Calculated properties

With HSE06-D3(BJ)//r2SCAN+rVV10, we obtain for the etch step (*N)SiF3 + PF3(g) → *N(PF2) + SiF4(g) (PF3 breaking the last Si-N back bond; once the site has reacted with 2 HF) on β-Si3N4(0001) with surface group densities of 6.0 nm⁻² for NH2 and 6.0 nm⁻² for NH (computational cell spanning 1.50 nm² in the surface plane) (remark: r2SCAN+rVV10 missed its lab check on barriers) an E(TS) − E(adsorbed reactants) of 2.01 eV, a saddle-point energy relative to the separated-reactant asymptote of 1.69 eV, an energy barrier for the reverse reaction, starting from an intermediate of 2.08 eV and an overall barrier height (greatest energy of any state above any preceding one, desorption steps included) of 2.01 eV. Calculations on the etch step *GaCl2 + Cl2(g) → *GaCl2-Cl + Cl (on 1 P), where Cl is shared with Ga (Cl2 splitting its Cl-Cl bond; once the site has reacted with 2 Cl2) on bare GaP(110) (1.25 nm² cell) with HSE06-D3(BJ)//r2SCAN+rVV10 (remark: not checked against measurements; a barrierless path may exist; a higher saddle may lie on the way; a lower path may exist; the molecule first splits at other atoms; the saddle covers only a later part of the step) yield an activation energy barrier with the start of the path taken as zero of 0.40 eV and a saddle-point energy relative to the separated-reactant asymptote of -3.08 eV. With HSE06-D3(BJ)//r2SCAN+rVV10, we obtain for the reaction O-H* + O-Mn(C5H5)* → (O)2Mn* + CpH (later ligand exchange; following O-H* + MnCp2 → O-Mn(C5H5)* + CpH; the grafted Mn is bonded to one O and one OH of the surface) on amorphous SiO2 with an areal OH density of 4.1 groups/nm² (cell cross-section 1.45 nm² parallel to the surface) (remark: r2SCAN+rVV10 missed its lab check on barriers; one patch of a glass that a learned potential made) an activation energy barrier (Ea) of 0.69 eV, a backward barrier from the adsorbed products of 0.54 eV and an overall kinetic barrier for reaction and desorption (largest cumulative climb between any state and a later one) of 1.37 eV. Calculations on the reaction H(g) + H* → H2(g) (abstraction by a radical) at a surface C atom on H-terminated (110) face of diamond (cell cross-section 1.07 nm² parallel to the surface) with ωB97M-V//r2SCAN+rVV10 (remark: r2SCAN+rVV10 missed its lab check on barriers) yield a surface reaction barrier from the adsorbed reactant, E_act of 0.13 eV, a ΔETS with reactants at infinite separation as reference of 0.23 eV, a backward barrier from the adsorbed products of 0.55 eV and an overall kinetic barrier for reaction and desorption (largest cumulative climb between any state and a later one) of 0.23 eV.